DFT results

compound; symmetry; method; result
KV3O6(SeO3)2; P63; r²SCAN; ΔE(VB1–VB2) 0.00 eV
K3Mo(PO4)2; P-3m1; r2SCAN+U; "oxygen 2p occupation number per atom 5.1; O 2p-band center vs. VBM (occupied states) -3.79 eV"